DFT results

| crystal | space group | method | theoretical bandgap energy [eV] |
|---|---|---|---|
| ordered Ga0.5Al0.5Sb | R3m, no. 160 | GGA-PBEsol | 0.34 |